Computed values

crystal  symmetry  system  theory  remark  ⁵¹V HFC tensor eigenvalue with the smallest absolute value [MHz]  ⁵¹V principal hyperfine parameter Aii of intermediate magnitude [MHz]  ⁵¹V principal hyperfine parameter Aii of greatest magnitude [MHz]  core-electron contribution to the ⁵¹V Fermi contact coupling [MHz]
wurtzite ZnO  P63mc  vanadium (V, which isn't a vacancy) on Zn's site, charge +1, spin 1, about C3v symmetry, nucleus: V with 4 O at 1.91 to 1.92 Å, part of the defect and with the most spin  HSE  transition-metal guests' couplings missed their lab check; the orbital term is left out, and may be large  -99.9  -121  -121  -232